First-principles data

According to DFT-r2SCAN, Ca3AlAs3 (calcium aluminum arsenide) (space group #62) has a minimum Al–As interatomic distance of 2.50 Å and a minimum Ca–As interatomic distance of 2.91 Å.

At the r²SCAN+rVV10 level, CeSe2S (space group #11) shows a shortest Se–Se bond length of 2.33 Å and a minimum Ce–S interatomic distance of 2.78 Å.

According to DFT-r2SCAN, Ag2GaAlO4 (silver gallium aluminum oxide) (space group #82) has a minimum Al–O interatomic distance of 1.76 Å, a minimum Ga–O interatomic distance of 1.84 Å and a minimum Ag–O interatomic distance of 2.39 Å.

At the r²SCAN+rVV10 level, Ba2CdAs2 (barium cadmium arsenide) (space group #36) shows a minimum Cd–As interatomic distance of 2.74 Å and a minimum Ba–As interatomic distance of 3.19 Å.